Simulation summary

| Crystal | Space group | System | experimental value | Theory | Remark | Result |
|---|---|---|---|---|---|---|
| monoclinic ZnSn$_3$O$_4$ | Cm, #8 | - | - | rev-vdW-DF2 | - | mean distance between the zinc site and the 2 closest atoms 2.044 Å |
| cubic W | Im-3m, #229 | - | shear modulus = 150 GPa (approximate), Young's modulus = 400 GPa (wire), C11 = 513 GPa (single crystal), C12 = 198 GPa (bcc) | PBEsol | - | mean density of states in a window of roughly ±0.2 eV centred on E$_F$ 0.456 states/eV per atom; ⟨v$_F$⟩ 8.199 10⁵ m/s; Hill shear modulus 155.6 GPa; modulus of elasticity (Hill average) 402.2 GPa; elastic stiffness coefficient c$_{11}$ 544.5 GPa; elastic stiffness coefficient c$_{12}$ 213.0 GPa |
| tetragonal ZnPbO$_2$ | P4mm, #99 | - | - | rVV10 | - | calculated minimum vertical band gap 1.741 eV |
| γ-AlTi | P4/mmm, #123 | at the lattice parameters of TiGa | - | r2SCAN | - | elastic-constant Debye temperature T$_D$ 600.0 K |
| orthorhombic Ru$_2$Y$_2$GeSi | Pmn2$_1$, #31 | - | - | PBE | - | maximum first-shell Ge–neighbour separation r$_{max}$ 2.598 Å |
| RuCoAl2 | Fm-3m | -1.6% uniaxial strain along [111] | - | PBE | - | mean density of states in a window of roughly ±0.2 eV centred on E$_F$ 0.510 states/eV per atom; ⟨v$_F$⟩ 4.696 10⁵ m/s; strain energy E$_s$ 3.218 meV/atom; uniaxial stress σ (positive in tension) -5.230 GPa |
| Sn5SiGe6 | P3m1 | -3% biaxial strain in the (11-20) plane | - | LDA | doubtful | strain energy E$_s$ 19.23 meV/atom |
| tetragonal Cu$_8$O$_3$S | P-42m, #111 | - | - | MACE-MPA-0+D3(BJ) (machine-learned potential) | doubtful: it relaxed to a cell whose proportions differ from the given one's by over 8% | elastic stiffness coefficient c$_{11}$ 91.38 GPa; elastic stiffness coefficient c$_{12}$ 83.51 GPa; elastic stiffness coefficient c$_{13}$ 97.51 GPa; elastic stiffness coefficient c$_{33}$ 135.1 GPa; elastic stiffness coefficient c$_{44}$ -14.49 GPa |